Calculated properties

IrCoAl2 in P4/mmm, +3% biaxial strain in the (001) plane by MS1 → calculated energy band gap 0.00 eV
In<sub>2</sub>SnSTe<sub>2</sub> in P3m1 by PET-MAD-S 1.6 (machine-learned potential) → bulk modulus K 31 GPa